Calculated properties

| Compound | Space group | Functional | Volume [Å³/atom] |
|---|---|---|---|
| MgZn3SeTe3 | R3m, no. 160 | PET-MAD-S 1.6+D3(BJ) (machine-learned potential) | 28 |
| Sr4BiTe2Br | I4/mmm, no. 139 | HSEsol | 36 |